At the PET-OMAD-S (machine-learned potential) level, Cu10Hg4AlGa (Cmmm) (remark: doubtful: the cell and its end members may not have kept one structure) shows a mixing enthalpy with respect to I4/mmm Cu5Hg2Al and I4/mmm Cu5Hg2Ga of -0.133 meV/atom.